| Compound | Symmetry | Case | expt. | Theory | Remark | Result |
|---|---|---|---|---|---|---|
| NbWS2Se2 | P-6m2 | Br substituting for S, 1 in 8 | - | rev-vdW-DF2 | - | length of lattice vector a 3.309 angstrom; lattice constant c 12.60 angstrom; average distance from the impurity site to the 3 nearest atoms 2.641 angstrom; relative variation of the volume per atom 0.185 % |
| SnPtS4 (tin platinum sulfide) | P2/m, no. 10 | 2D slab, 1L | - | LDA | - | ionisation energy 6.28 eV |
| Sn2Si (tin silicide) | Imma, no. 74 | point defect As_Sn (next to 4 Sn), substituted fraction x = 1/20 | - | PBEsol | doubtful: it includes the strain energy of another functional's geometry | substitution energy E_sub 0.02 eV |
| α-tantalum metal (001) surface | - | 13.1 Å thin film | - | PBE | - | DOS within ~0.2 eV of E_F 0.959 states/eV per atom |
| ReSb4 (rhenium antimonide) | P-1, no. 2 | (010)-oriented surface, 12.9 Å thin film | - | PET-OMAD-S (machine-learned potential) | - | surface energy γ 0.61 J/m2 |
| IrPt2PdSi4 (iridium platinum palladium silicide) | Pm, no. 6 | point defect V_Si^× (site 3 of 4), (001) biaxial strain ε = +2% (indexed on the ordered crystal's axes), 32 atoms per cell | - | PBE | - | DOS within ~0.4 eV of E_F 0.305 states/eV per atom |
| ordered W0.4Mo0.6N | P-6m2, no. 187 | point defect V_Mo^× (site 1 of 2), supercell of 40 atoms | - | PBEsol | - | DOS within ~0.4 eV of E_F 0.487 states/eV per atom |
| Rb3BrI2 (110) surface | P4/mmm, no. 123 | 9.1 Å thin film | - | vdW-DF-C09 | - | computed energy gap 3.47 eV |
| dicalcium stannide (Ca2Sn) | Pnma, no. 62 | (001)-oriented surface, 14.4 Å thin film | bulk Ca2Sn (Pnma): band gap = 0.9 eV (298 K) | PBE | - | computed energy gap 0.00 eV |
| PtMo3Te2Se6 | Pm, no. 6 | - | - | PBE | doubtful: it includes the strain energy of another functional's geometry | enthalpy of formation -0.38 eV per atom |
| WMoSeTe3 | Pm, no. 6 | - | - | rev-vdW-DF2 | - | average volume per atom 24.3 Å³ per atom |
| B11 ZrAg (001) surface | - | 19.6 Å thin film | - | PBEsol | - | surface energy γ 2.50 J/m2 |